DFT results

When [Sn(NH$_{2}$OH)(H$_{2}$O)$_{4}$]²⁺ in aqueous solution (roughly square pyramidal, singlet, ligand bound by 1 O on N, protonated at amine N; ligand, in any protonation state: hydroxylamine) is calculated with ωB97M-V/SMD//B3LYP-D4 with no outer waters, the net atomic charge of tin from intrinsic atomic orbitals is 1.20 e, the IAO-derived net charge of bound NH$_{2}$OH is 0.26 e, the IAO charge per coordinated H2O (avg.) is 0.14 e and the q$_{IAO}$(most positive H) is 0.435 e.